According to DFT (r2SCAN), CdSbO2Cl [P21/m] has an E_f of -1.43 eV/atom. At the DFT (r2SCAN) level, Fe2CoNi [Pm-3m] shows an E_f of -0.09 eV/atom. According to r2SCAN+D3, VMgO4H2 [P2/c] has an E_f of -2.11 eV/atom. At the DFT (r2SCAN) level, GeIr2Se4 [C2/m] shows an E_f of -0.22 eV/atom. At the r2SCAN+U level, NiMnAl2O6 [R3] shows an E_f of -2.50 eV/atom. According to DFT (r2SCAN), ordered NaBr0.5Cl1.5 [R-3m] has an E_f of -1.41 eV/atom. According to DFT (PBE), ZrTe2O6 [P21/c] has an E_f of -1.80 eV/atom. At the DFT (PBE) level, alpha-gallium orthophosphate shows an E_f of -2.09 eV/atom. Measurements on it find a formation enthalpy of -1413 kJ/mol (trigonal).